DFT results

- gaseous W(CO)3, name: tricarbonyltungsten: binary-encounter-Bethe (BEB) theory on Hartree-Fock orbitals with an ωB97M-V threshold (remark: not checked against measurements; Hartree-Fock's electronic state may differ from DFT's) electron-impact ionization rate coefficient (Maxwellian electrons, kT = 2 eV) 1e-15 m³/s, electron-impact ionization rate coefficient (Maxwellian electrons, kT = 3 eV) 5.6e-15 m³/s, electron-impact ionization rate coefficient (Maxwellian electrons, kT = 5 eV) 2.6e-14 m³/s, electron-impact ionization rate coefficient (Maxwellian electrons, kT = 10 eV) 1.1e-13 m³/s
- wurtzite AlN with Zn on 8.33% of the cation sites and Zr on 8.33% of the cation sites, (0001) film at -2% biaxial strain, one quasi-random Al40Zn4Zr4N48 cell, single domain: r2SCAN+rVV10 clamped-ion piezoelectric constant e33 -0.64 C/m², internal-strain part of the piezoelectric constant e33 2.03 C/m², clamped-ion elastic constant C33 476 GPa
- reaction MoHCp2* → MoCp2* + H* on Mo(321): r2SCAN+rVV10//rev-vdW-DF2 (remark: the same calculation in rev-vdW-DF2 missed its lab check) activation barrier from the adsorbed reactant 0.05 eV
- amorphous oxide with a metal composition of In:Ga:Zn = 5:1:3, In atom (bonded to 6 O at 2.11 to 2.35 Å) (the 3rd highest in coupling of 3 such), quenched, defect-free, sample ID 1: r²SCAN (remark: such values missed their lab check, which had only other elements; a learned potential made the glass; the sign means little, as η is near 1) quadrupole coupling C_Q of ¹¹⁵In -189 MHz, field-gradient asymmetry η 0.90
- hydroxyl-covered α-Al2O3(0001) surface bearing 15.3 bridging OH groups nm⁻², reaction O-H* + Mo(NtBu)2(NMe2)2 → O-Mo(NtBu)2(NMe2)* + HNMe2 (first ligand exchange), in-plane supercell area 1.37 nm²: ωB97M-V//r2SCAN+rVV10 (remark: r2SCAN+rVV10 missed its lab check on barriers; includes a rearrangement after desorption) overall barrier (largest rise from any state to a later one, desorption included) 0.92 eV
- O adatom defect in free-standing monolayer SnO: r2SCAN+rVV10 (remark: one charge is never the lowest in HSE06 (negative U); such values missed their lab check) transition level above valence band (0/-1) 2.40 eV, transition level below conduction band (0/-1) 1.02 eV, transition level relative to the vacuum level (0/-1) -3.46 eV, transition level above valence band (-1/-2) 2.18 eV, transition level below conduction band (-1/-2) 1.24 eV, transition level relative to the vacuum level (-1/-2) -3.67 eV
- the gas-phase dissociative electron attachment e⁻ + Si(nPr)Cl3 → Si(nPr)Cl2⁻ + Cl: r2SCAN-D4//ωB97X-D3(BJ) (remark: not checked against measurements) thermochemical threshold energy at 0 K 2.68 eV
- amorphous In-Zn oxide (In:Zn = 1:3), O atom (bonded to 4 Zn; 2.85 Å from the defect) at an O vacancy (charge 0; the missing O was bonded to 1 In and 3 Zn; nearest metals In at 1.7 Å, Zn at 1.8 Å, Zn at 1.9 Å, Zn at 2.3 Å and Zn at 3.4 Å): HSE06 on r2SCAN geometries (remark: such values missed their lab check; a learned potential made the glass) quadrupole coupling C_Q of ¹⁷O 2.62 MHz